1. amorphous HfO₂ with 6.7×10¹⁴ OH/cm², reaction O-H* + HfCpCl3 → O-HfCl3* + CpH (HfCpCl3 = trichloro(cyclopentadienyl)hafnium) at a full inhibitor layer of acetic acid (bound by AcOH + OH* → C2H3O2* + H2O; 6.7 per nm²), less one molecule per cell,, 1.19 nm² supercell: rev-vdW-DF2//r2SCAN+rVV10 (remark: not checked against measurements; a surface atom is drawn up, over an unknown barrier; one patch of a glass that a learned potential made) reaction energy (from the separated reactants to the adsorbed products) -0.41 eV, reaction energy (from the separated reactants to the separated products) -0.05 eV